Computed values

Compound & Space group & System & Method & Result \\
\hline
W2Ti2S3Se5 & P3m1 & - & LDA & DOS within ~0.4 eV of E$_{F}$ 0.294 states/eV per atom \\
As$_{3}$Bi$_{2}$Br$_{3}$Sb$_{2}$ & Cm & -2.4% uniaxial strain parallel to [010] & PBE+D3(BJ) & DOS within ~0.2 eV of E$_{F}$ 0.253 states/eV per atom; energy difference ΔE with respect to the unstrained lattice 2.041 meV per atom; σ (uniaxial, tension positive) -0.988 GPa \\
tin(IV) nitride & P31c & - & GGA-PBEsol & C$_{33}$ 185.2 GPa; C$_{44}$ 42.39 GPa \\
N$_{7}$Ti$_{4}$V$_{2}$Zr & R3m & (0001)-plane biaxial strain: +2% & LDA & DOS within ~0.4 eV of E$_{F}$ 0.577 states/eV per atom \\